orthorhombic ordered ThSi0.5Ge0.5Se in #71 | rMS-RPBEl (remark: doubtful: it includes the strain energy of another functional's geometry) | energy of mixing from ThSiSe and ThGeSe in the I4/mmm structure 2.929 meV/atom